Computed values

r2SCAN+rVV10 predicts that rhombohedral TaV3Te8 (R-3m) has a first-neighbor distance r(V–Te) of 2.69 angstrom and a first-neighbor distance r(Ta–Te) of 2.73 angstrom.
r2SCAN predicts that hexagonal chromium(III) nitride (CrN) (P6_3/mmc) has a first-neighbor distance r(Cr–N) of 2.07 angstrom.
r2SCAN gives tetragonal CaRu2Ga2B (P4/mmm) a first-neighbor distance r(Ru–B) of 2.08 angstrom, a first-neighbor distance r(Ru–Ga) of 2.55 angstrom and a first-neighbor distance r(Ca–B) of 2.74 angstrom.
r2SCAN gives chantalite (CaAl2SiO4(OH)4) a first-neighbor distance r(H–O) of 0.96 angstrom, a first-neighbor distance r(Si–O) of 1.64 angstrom, a first-neighbor distance r(Al–O) of 1.86 angstrom and a first-neighbor distance r(Ca–O) of 2.39 angstrom.